* Al2Si2Sr (P63/mmc, hexagonal): r2SCAN mean Bader basin volume (Sr) 20.1 Å³, mean Bader basin volume (Al) 8.8 Å³, mean Bader basin volume (Si) 37.7 Å³
* Au2GaSe4Ta2 (P3m1, trigonal): HSE06 calculated band gap 0.00 eV
* AuLa5S4 (C2/m, monoclinic): r2SCAN+rVV10 reflectance (450 nm) 16 %, reflectance (550 nm) 29 %, reflectance (633 nm) 53 %, reflectance (650 nm) 57 %
* ErPtSi (Pnma): r2SCAN resistivity times mean free path along worst axis 23.7 ×10⁻¹⁶ Ω m²
* As2Au2CaSr (P-3m1, trigonal): r2SCAN permittivity at 633 nm (ε1) 18, permittivity at 633 nm (ε2) 13
* O8Rb2Se2Sr (R-3m, rhombohedral): r2SCAN mean electron effective mass 0.54 electron masses
* Cr2Ru3Ir3 (Pm): r2SCAN mean Bader charge (Cr) 1.01 e, mean Bader charge (Ru) -0.05 e, mean Bader charge (Ir) -0.62 e
* BaGeNiSr (R3m, rhombohedral): r2SCAN+rVV10 electrons per atom (filled shells, Ge 4p) 3.8, band centre from the Fermi level (filled shells, Ge 4p) -2.21 eV
* Al3Nb12Ni (Pmmm, orthorhombic): r2SCAN volume 17.1 Å³ per atom
* Fr2O2S2U (C2/m, monoclinic): r2SCAN shifted to the HSE06 gap with spin–orbit coupling refractive index at 589 nm (at 18° from a) 2.00, refractive index at 589 nm (at 11° from c) 2.16, refractive index at 589 nm (along b) 2.48
* FeGaPtRu (F-43m, cubic): r2SCAN with spin–orbit coupling spin magnetisation 0.95 T
* Ag2PRbSe4 (I-42m, tetragonal): r2SCAN+rVV10 shifted to the HSE06 gap refractive index at 589 nm (across c) 2.86, refractive index at 589 nm (along c) 2.62
* N2SnTi3 (P63/mmc, hexagonal): r2SCAN states at the Fermi level per eV per atom of its element (Ti 3d) 0.96, states at the Fermi level per eV per atom of its element (Sn 5s) 0.053, states at the Fermi level per eV per atom of its element (Sn 5p) 0.18, states at the Fermi level per eV per atom of its element (N 2p) 0.17
* Mg4Co (Ibam): r2SCAN field gradient Vzz (Co) -2.58 ×10²¹ V/m², field gradient's asymmetry (Co) 0.04, quadrupole coupling size (Co) 26.2 MHz, highest NQR line (Co) 5.61 MHz
* Cs2CoI4 (Pnma): r2SCAN+U+rVV10 electron density of states mass 11 m_e, effective density of conduction states at 300 K 9.3e+20 per cm³, distance to the next conduction band of its spin 0.00 eV, hole mass 12 m_e, hole density of states mass 8.5 m_e, effective density of valence states at 300 K 6.2e+20 per cm³
* PbHfBr6 (C2/m): r2SCAN+rVV10 mean Bader basin volume (Pb) 25.1 Å³, mean Bader basin volume (Hf) 12.6 Å³, mean Bader basin volume (Br) 37.6 Å³
* Bi2CsIn2Na (P-3m1, trigonal): HSE06 calculated band gap 0.00 eV
* Ag2LaSc3 (P4/mmm, tetragonal): r2SCAN interband ε2 (3 eV) 8.1, interband ε2 (5 eV) 5.5
* Ba2BiCoO5 (Cmc21, orthorhombic): HSE06 calculated band gap 2.61 eV
* Ag2F8HgIr (P2/m, monoclinic): r2SCAN distance to the next valence band of its spin 0.05 eV
* Al2O6Te (Pnnm, orthorhombic): r2SCAN energy above hull 88 meV/atom, cohesive energy 5.24 eV/atom, density 5.05 g/cm³, formation energy with spin-orbit coupling -2.284 eV/atom
* Be2SeTe (P-4m2, tetragonal): r2SCAN electrons per atom (filled shells, Te 5s) 1.4, band centre from the valence band top (filled shells, Te 5s) -11.11 eV, electrons per atom (filled shells, Te 5p) 4.1, band centre from the valence band top (filled shells, Te 5p) -2.62 eV, electrons per atom (filled shells, Se 4p) 4.3, band centre from the valence band top (filled shells, Se 4p) -3.35 eV
* La2NiP (Cmcm, orthorhombic): r2SCAN+rVV10 plasma frequency 2.68 eV, rms Fermi velocity 3.56 ×10⁵ m/s, resistivity times mean free path 26.0 ×10⁻¹⁶ Ω m², lowest plasma frequency 0.96 eV, highest plasma frequency 3.61 eV, resistivity times mean free path along best axis 14.7 ×10⁻¹⁶ Ω m²
* Ti2Pt3Zn2 (R-3m): r2SCAN interband ε2 (0.5 eV) 55, interband ε2 (0.75 eV) 44, interband ε2 (1 eV) 33, interband ε2 (1.25 eV) 27, interband ε2 (1.5 eV) 22, interband ε2 (2 eV) 19
* elpasolite F6InK2Li: r2SCAN field gradient Vzz (K) 0.00 ×10²¹ V/m², field gradient Vzz (Li) 0.00 ×10²¹ V/m², field gradient Vzz (In) 0.00 ×10²¹ V/m², field gradient Vzz (F) 7.41 ×10²¹ V/m², field gradient's asymmetry (F) 0.00
* AlBaPd2 (Pmmn, orthorhombic): r2SCAN absorption of a small sphere in water (400 to 700 nm) 27 μm²/μm³, absorption of a small sphere in water (700 to 1350 nm) 4.2 μm²/μm³
* B6O18SnSr7 (R-3, rhombohedral): HSE06 calculated band gap 5.70 eV
* CsLi3I4 (Pm): r2SCAN+rVV10 energy above hull 6 meV/atom, cohesive energy 2.90 eV/atom, density 3.83 g/cm³, formation energy with spin-orbit coupling -1.454 eV/atom
* AlCaIr2Ta (I-4m2, tetragonal): r2SCAN states at Fermi level with spin-orbit coupling 0.56 per eV per atom, cohesive energy with spin-orbit coupling 5.93 eV/atom
* Hf4N8Sc3Zr (R-3m, rhombohedral): r2SCAN daylight through a 10 nm film 84 %, width of hyperbolic range 0.00 eV, mean interband ε2 from 800 to 2500 nm 6.8
* La8S3SiTe4 (R-3m, rhombohedral): r2SCAN+rVV10 colour CIELAB (L*) 54, colour CIELAB (a*) 1, colour CIELAB (b*) -7, colour CIELAB (C*) 7
* NbW6Zr (P4/mmm, tetragonal): r2SCAN mean Bader basin volume (Zr) 12.6 Å³, mean Bader basin volume (Nb) 13.7 Å³, mean Bader basin volume (W) 17.8 Å³